First-principles data

According to DFT (LDA), orthorhombic Ag2TiSeTe2 [Cmc2_1, #36] has a formation energy per atom of -0.3 eV per atom.
According to DFT-r2SCAN, AgInGeO4 [I-4] has a formation energy per atom of -1.4 eV per atom.